DFT results

Tl2Pu2TiS6 (space group #12)
functional: r2SCAN+rVV10
formation energy: -1.47 eV/atom

NiPd3As2 (space group #72)
functional: r2SCAN meta-GGA
electrons per atom (filled shells, Ni 3d): 8.8
band centre from the Fermi level (filled shells, Ni 3d): -2.45 eV
electrons per atom (filled shells, Pd 4d): 9.2
band centre from the Fermi level (filled shells, Pd 4d): -3.39 eV
electrons per atom (filled shells, As 4s): 1.7
band centre from the Fermi level (filled shells, As 4s): -12.24 eV

GdB12H12 (space group #9)
functional: r2SCAN meta-GGA
formation energy: -0.28 eV/atom

Ba2Y2O5 (space group #12)
functional: r2SCAN shifted to the HSE06 gap
onset of direct absorption at 1 per μm: 4.84 eV
calculated onset above band gap: 0.50 eV
onset of direct absorption at 10 per μm: 5.62 eV
direct absorption at 589 nm: 0.00 per μm
efficiency of an ideal solar cell 0.5 μm thick by direct absorption: 0.0 %

BaCa2IrO5 (space group #71)
functional: r2SCAN meta-GGA
magnetic moment: 0.00 μB/atom

RhPdCu6 (space group #123)
functional: r2SCAN meta-GGA
field gradient Vzz (Rh): -1.91 ×10²¹ V/m²
field gradient's asymmetry (Rh): 0.00
field gradient Vzz (Pd): 0.37 ×10²¹ V/m²
field gradient's asymmetry (Pd): 0.00
quadrupole coupling size (Pd): 5.86 MHz
highest NQR line (Pd): 1.76 MHz

Tl2UO2(PO4)2 (space group P-1)
functional: r2SCAN meta-GGA
magnetic moment: 0.00 μB/atom

C15 GdIr2
functional: r2SCAN meta-GGA
reflectance (450 nm): 66 %
reflectance (550 nm): 66 %
reflectance (633 nm): 67 %
reflectance (650 nm): 68 %